Computed values

Formula	Space group	Case	experiment	Method	Remark	Result
SrFe2As2O8	R-3	-	-	r2SCAN meta-GGA	-	calculated gap between filled and empty bands at the mesh's k-points, which can be wider than the band gap (0 if under 0.1 eV) 0.17 eV
orthorhombic ordered Hf0.5Ti0.5Si	Cmmm	P = 5 GPa	-	r2SCAN meta-GGA	-	density of states within about 0.2 eV of the Fermi level 0.428 states/eV per atom
hexagonal TaSSe	P-6m2	keeping the MoSSe lattice	-	DFT-LDA	-	density of states within about 0.2 eV of the Fermi level 0.927 states/eV per atom
TaNb2C3	C2/m	on the lattice of TaNb2N3	-	r2SCAN meta-GGA	-	mean distance to the nearest neighbour 2.204 Å; mean distance from the C site to its 6 nearest neighbours 2.211 Å
orthorhombic InGa3As3Sb	Amm2	[010]–[100] shear strain: +1.5%	-	DFT (PBEsol)	-	lowest optical phonon at the zone centre (negative if imaginary) 43.55 cm⁻¹
W2MoS6	-	sheet, -1% biaxial strain in its plane	-	DFT (PBE)	-	electron affinity 3.91 eV
trigonal LaLuO3 (lanthanum lutetium oxide)	P3m1	ε_biax = +0.75% in the (0001) plane	-	DFT (PBEsol)	-	strain normal to the (0001) plane -0.860 %
GaAlN2	Cm	-	-	DFT (PBEsol)	-	volume 10.9 Å³/atom
trigonal Hf2V	P-3m1	ε_biax = -2% in the (0001) plane	-	PW91	-	calculated band gap 0.00 eV
Sn2PtSSe5	-	2D sheet, biaxial strain ε∥ = +1.5%	-	DFT (PBE)	doubtful	ionization potential 5.76 eV
CdInAlO4	R3m	-	-	DFT (PBEsol)	-	formation energy -1.96 eV/atom
trigonal Mg2ZnO3	P-3m1	-	-	DFT (PBE)	without LO-TO splitting	highest zone-center phonon 600 cm-1
trigonal MgZn2O3	P3m1	-	-	DFT (PBEsol)	without LO-TO splitting	highest zone-center phonon 582 cm-1
orthorhombic ordered In0.5Ga0.5Se	I222	-	-	DFT (PBEsol)	-	volume 24.4 Å³/atom
triclinic ordered GeS0.25Se0.75	P-1	-	-	r2SCAN meta-GGA	doubtful: it includes the strain energy of another functional's geometry	formation energy -0.22 eV/atom
orthorhombic GeSi2O6	C222	+0.8% strain applied along the [001] axis	-	GLLB-SC	-	calculated smallest direct gap 7.800 eV
Re3Mn3In2C2	Pmmm	-	-	DFT (PBEsol)	not the ground state	density 12.42 g/cm³; mean distance to the nearest neighbour 2.158 Å; lattice constant a 3.952 Å; lattice constant b 4.060 Å; lattice constant c 8.139 Å
monoclinic Ga4Al2Sb2PN3	Pm	-	-	MACE-MPA-0 (machine-learned potential)	-	volume 19.4 Å³/atom
trigonal WMo2	P-3m1	-	-	DFT (PBE)	-	density of states within about 0.2 eV of the Fermi level 0.564 states/eV per atom
ZrSi3CGe3	Pmm2	-	-	DFT (PBEsol)	-	volume 19.5 Å³/atom
orthorhombic Fe3Ni2	Fmmm	ε_biax = +0.5% in the (001) plane	unstrained Fe0.6Ni0.4 (alloy, Fm-3m): ordered moment 2.44 μB (polycrystal, for Fe, 298 K, disordered, neutron scattering)	DFT (PBEsol)	-	density of states within about 0.2 eV of the Fermi level 1.051 states/eV per atom; spin polarisation near the Fermi level -16.53 %; largest spin moment on one atom 2.421 μB; energy relative to the unstrained cell 0.470 meV/atom; mean in-plane stress, positive in tension 1.555 GPa
orthorhombic ordered NbAs0.5P0.5	Imm2	ε_biax = -1% in the (001) plane	-	DFT (PBE)	-	volume 16.7 Å³/atom
beta-trisilicon tetranitride	P63/m	ε_biax = +2% in the (0001) plane	-	RPBE	doubtful	hole mass (harmonic mean over directions) 1.225 m_e
trigonal Ga6NAs5	P3m1	-	-	MACE-MPA-0+D3(BJ) (machine-learned potential)	-	shear modulus (Hill average) 28.24 GPa; Young's modulus (Hill average) 75.37 GPa; elastic constant C11 110.5 GPa; elastic constant C12 65.31 GPa; elastic constant C13 47.06 GPa; elastic constant C33 143.7 GPa
hexagonal ZrMoS4	P-6m2	-	-	PBE+D3(BJ)	doubtful	density of states within about 0.2 eV of the Fermi level 0.172 states/eV per atom
hexagonal ordered Hf0.5Zr0.5	P-6m2	P = 3 GPa	-	DFT (PBE)	-	density of states within about 0.2 eV of the Fermi level 0.894 states/eV per atom; mean Fermi velocity 3.103 10⁵ m/s
trigonal Na3ClI2	P-3m1	(0001)-plane biaxial strain: +3%, cell clamped out of plane	-	HSE06@PBE	-	calculated band gap 4.16 eV
CdFeF4	P4/mmm	-	-	r2SCAN meta-GGA	doubtful: it includes the strain energy of another functional's geometry	formation energy -2.33 eV/atom
monoclinic Ta5CrC6	C2/m	-	-	optB88-vdW	-	volume 11.0 Å³/atom
hexagonal ordered Cd0.5Hg0.5Te	P-6m2	initial space group Amm2	-	DFT (PBEsol)	-	mean Fermi velocity 3.493 10⁵ m/s; energy relative to the P-6m2 structure -1.32 meV/atom
monoclinic Nb2TiVS8	Cm	-	-	DFT (PBEsol)	-	shortest distance from Ti to its first shell of neighbours 2.243 Å; longest distance from Ti to its first shell of neighbours 2.550 Å
Ag2PdSn	P3m1	-	-	PBE+rVV10L	doubtful	mean Fermi velocity 7.938 10⁵ m/s